{"formula": "VPd5Au2", "sg": "#139", "case": "(100)-oriented surface, 3.9 Å film", "xc": "HSE06", "WF [eV]": 4.91}
{"formula": "LaPdZnGe2", "sg": "#119", "case": "(100)-oriented surface, 8.4 Å film", "xc": "MS-PBEl", "WF [eV]": 3.68}
{"formula": "Ta3W2Mo", "sg": "#10", "case": "(100)-oriented surface, 8.4 Å film", "xc": "r2SCAN+SOC", "WF [eV]": 3.91}
{"formula": "PdAu8", "case": "(110)-oriented film, about 12 Å thick ({100} on the underlying cubic axes), with Pt for the outermost Au", "xc": "SOGGA", "WF [eV]": 5.81}
{"formula": "RhPd4", "sg": "#166", "case": "(10-11)-oriented surface, 9.4 Å film", "xc": "GAM", "WF [eV]": 4.79}
{"formula": "CaLa4Au5", "sg": "#123", "case": "(110)-oriented surface, 10.4 Å film", "xc": "r2SCAN+SOC", "WF [eV]": 2.80}
{"formula": "RhAsP", "sg": "P21", "case": "(001) surface, 13.7 Å film", "xc": "TASK", "WF [eV]": 4.82}
{"formula": "BaPt4Si4", "sg": "#87", "case": "(001)-oriented surface, 6.9 Å film", "xc": "r2SCAN+SOC", "WF [eV]": 4.11}
{"formula": "Ca3AuSn3Ge2", "sg": "#189", "case": "(10-10)-oriented surface, 13.0 Å film", "xc": "r2SCAN", "WF [eV]": 3.04}
{"formula": "NiCu3", "sg": "#123", "case": "(110)-oriented surface, 3.5 Å film", "xc": "r2SCAN", "WF [eV]": 4.82}
{"formula": "Fe4CoPdNi2", "sg": "#107", "case": "(100)-oriented surface, 3.6 Å film", "xc": "r2SCAN", "WF [eV]": 4.47}
{"formula": "SnGe2", "sg": "Cmcm", "case": "(001) surface, 6.9 Å film, hydrogen-capped", "xc": "PBEsol", "WF [eV]": 4.02}